First-principles data

baddeleyite-type HfO2, Zr substitutional on Hf paired with a Hf vacancy by HSE06 (remark: Zr_Hf–v_Hf(-4) may not be converged) -> metastable transition level (4-/3-) above E_v 1.86 eV, metastable transition level (4-/3-) below E_c 3.83 eV